DFT results

Crystal  Theory  Remark  Result
rubidium chloride (110) covered by Ru₇B₃(11-20)  r2SCAN+rVV10  this method failed a lab check: work of separation  work per unit area to separate the interface into two free surfaces 0.724 J m⁻²
lithium niobate-type lithium tantalate (10−10)/iridium(111) interface  r2SCAN+rVV10  this method failed a lab check: a work of adhesion's change between two substrates  reversible work per unit area to separate the interface into two free surfaces 1.34 J m⁻²; interfacial work of adhesion (bounded above by 2γ of the metal) 1.34 J m⁻²; Young contact angle θY 123 deg
sodium chloride (110) covered by dirhodium phosphide (110), lattice match 3  r2SCAN+rVV10  this method failed a lab check: work of separation  work per unit area to separate the interface into two free surfaces 0.653 J m⁻²
P6222 TaGe2(10-11) on Fm-3m SrO(100)  r2SCAN+rVV10  this method failed a lab check: work of separation  work per unit area to separate the interface into two free surfaces 1.13 J m⁻²
zinc aluminate (110) covered by LaPt₂(110)  r2SCAN+rVV10  this method failed a lab check: work of separation  work per unit area to separate the interface into two free surfaces 2.13 J m⁻²
calcium metaantimonate (10-12) covered by indium(001)  r2SCAN+rVV10  this method failed a lab check: work of separation  work per unit area to separate the interface into two free surfaces 1.23 J m⁻²
F-43m InP(110) on P42/mmc PtS(101)  r2SCAN+rVV10  -  work per unit area to separate the interface into two free surfaces 1.29 J m⁻²; shortest nearest-neighbor distance across the interface 2.18 angstrom; interface dipole potential -0.518 eV
barium fluoride (111) covered by platinum(111)  r2SCAN+rVV10  this method failed a lab check: work of separation  work per unit area to separate the interface into two free surfaces 0.607 J m⁻²
sodium bromide (100) covered by gold(100)  r2SCAN+rVV10  this method failed a lab check: work of separation  work per unit area to separate the interface into two free surfaces 0.474 J m⁻²
Ti₃AlC(100) covered by molybdenum mononitride (10-10)  r2SCAN+rVV10  -  work per unit area to separate the interface into two free surfaces 4.46 J m⁻²; shortest nearest-neighbor distance across the interface 1.85 angstrom; contact potential difference Φ(MoN) − Φ(Ti₃AlC) -0.203 eV
YCuS₂(001) covered by yttrium oxyfluoride (0001)  r2SCAN+rVV10  -  work per unit area to separate the interface into two free surfaces 0.376 J m⁻²; shortest nearest-neighbor distance across the interface 2.04 angstrom; interface dipole potential -0.124 eV
orthorhombic barium titanate (010) covered by antimony selenide (100)  r2SCAN+rVV10  -  work per unit area to separate the interface into two free surfaces 0.550 J m⁻²; shortest nearest-neighbor distance across the interface 3.00 angstrom; interface dipole potential -0.0161 eV
germanium(111) covered by β-W(111)  r2SCAN+rVV10  this method failed a lab check: work of separation  work per unit area to separate the interface into two free surfaces 3.86 J m⁻²
P41212 Ti5Si4(001) on Fm-3m BaSe(100)  r2SCAN+rVV10  this method failed a lab check: work of separation  work per unit area to separate the interface into two free surfaces 1.45 J m⁻²
rhombohedral gallium oxide (01-12) covered by aluminum nitride (11-20)  r2SCAN+rVV10  -  work per unit area to separate the interface into two free surfaces 3.64 J m⁻²; shortest nearest-neighbor distance across the interface 1.81 angstrom; interface dipole potential -0.545 eV
Fm-3m MgO(100) on Fm-3m Mg2Si(110)  r2SCAN+rVV10  -  work per unit area to separate the interface into two free surfaces 0.505 J m⁻²; shortest nearest-neighbor distance across the interface 2.08 angstrom; interface dipole potential -1.32 eV
Fd-3m C(100) on P-3m1 SrMg2N2(10-11)  r2SCAN+rVV10  -  work per unit area to separate the interface into two free surfaces 0.824 J m⁻²; shortest nearest-neighbor distance across the interface 2.35 angstrom; interface dipole potential 1.79 eV
P63/mmc MoTe2(0001) on R3m InSe(0001)  r2SCAN+rVV10  -  work per unit area to separate the interface into two free surfaces 0.249 J m⁻²; shortest nearest-neighbor distance across the interface 3.73 angstrom; interface dipole potential -0.0845 eV
monoclinic gallium oxide (100) covered by aluminum(110), lattice match 2  r2SCAN+rVV10  this method failed a lab check: work of separation  work per unit area to separate the interface into two free surfaces 1.09 J m⁻²
P63/mmc Dy(10-10) on Pm-3m KMgF3(100)  r2SCAN+rVV10  this method failed a lab check: work of separation  work per unit area to separate the interface into two free surfaces 0.836 J m⁻²
lanthanum rhodate (001) covered by lanthanum gallate (100), lattice match 3  r2SCAN+rVV10  -  work per unit area to separate the interface into two free surfaces 3.23 J m⁻²; shortest nearest-neighbor distance across the interface 2.00 angstrom; interface dipole potential 0.134 eV
P42/mnm TiO2(110) on P21/m HfS3(001)  r2SCAN+rVV10  -  work per unit area to separate the interface into two free surfaces 0.259 J m⁻²; shortest nearest-neighbor distance across the interface 2.90 angstrom; interface dipole potential -0.108 eV
CaSnF₆(01-12) covered by Nb₂AlC(0001)  r2SCAN+rVV10  this method failed a lab check: work of separation  work per unit area to separate the interface into two free surfaces 2.62 J m⁻²
4H silicon carbide (11-20) covered by Ba₃P₂O₈(0001)  r2SCAN+rVV10  -  work per unit area to separate the interface into two free surfaces 0.909 J m⁻²; shortest nearest-neighbor distance across the interface 1.78 angstrom
BiGaO₃(001) covered by chromia(01-12)  r2SCAN+rVV10  -  work per unit area to separate the interface into two free surfaces 1.55 J m⁻²; shortest nearest-neighbor distance across the interface 1.88 angstrom; interface dipole potential -1.48 eV
barium zincate (01-12) covered by magnesium oxide (100)  r2SCAN+rVV10  -  work per unit area to separate the interface into two free surfaces 0.835 J m⁻²; shortest nearest-neighbor distance across the interface 2.00 angstrom; interface dipole potential -0.0244 eV
rutile-type zinc fluoride (100)/copper(001) interface  r2SCAN+rVV10  this method failed a lab check: a work of adhesion's change between two substrates  reversible work per unit area to separate the interface into two free surfaces 0.620 J m⁻²; interfacial work of adhesion (bounded above by 2γ of the metal) 0.623 J m⁻²; Young contact angle θY 134 deg
tetragonal hafnium oxide (100) covered by strontium fluoride (111), lattice match 2  r2SCAN+rVV10  -  work per unit area to separate the interface into two free surfaces 1.32 J m⁻²; shortest nearest-neighbor distance across the interface 2.14 angstrom; interface dipole potential -0.524 eV
Y₃TaO₇(010) covered by silver(III) oxide (010)  r2SCAN+rVV10  -  work per unit area to separate the interface into two free surfaces 1.29 J m⁻²; shortest nearest-neighbor distance across the interface 1.93 angstrom; interface dipole potential 0.148 eV
magnesium tungstate (110) covered by CuBS₂(101)  r2SCAN+rVV10  -  work per unit area to separate the interface into two free surfaces 0.661 J m⁻²; shortest nearest-neighbor distance across the interface 1.96 angstrom; interface dipole potential -0.0543 eV
CsS(010) covered by potassium fluoride (100), lattice match 2  r2SCAN+rVV10  -  work per unit area to separate the interface into two free surfaces 0.180 J m⁻²; shortest nearest-neighbor distance across the interface 3.03 angstrom; interface dipole potential -0.867 eV
strontium oxide (100) covered by strontium(0001)  r2SCAN+rVV10  this method failed a lab check: work of separation  work per unit area to separate the interface into two free surfaces 0.459 J m⁻²